[DFT (r2SCAN)] Ge solute at the Σ9(221)[11̄0] STGB in bcc Mo, Mo substitutional site, 2.7 Å off the boundary plane, 1 solute/0.89 nm² (remark: this method missed its lab check): segregation energy relative to a substitutional site in bulk Mo (negative = favorable segregation) = -0.36 eV